{"formula": "SrPd2(100)/yttrium phosphide (100) junction", "xc": "r2SCAN+rVV10", "ideal work of separation [J/m²]": 1.82, "shortest interatomic distance across the interface [Å]": 2.67, "contact potential Vc [eV]": -0.16}
{"formula": "As_Si at the abrupt SiO2/Si(001) interface", "case": "at a coverage of 1.69 × 10¹⁴ atoms cm⁻²", "xc": "HSE06", "remark": "energies inside the oxide are probably several eV too high; an idealized interface; this method failed its lab check", "energy of the substitutional solute deep inside the Si region, relative to the primary interface site [eV]": 0.01, "ΔE (substituting for Si in Si atomic layer 2, relative to the main interface site) [eV]": 0.00, "energy at the Si site in bulk SiO2 relative to the main interface site [eV]": 6.07}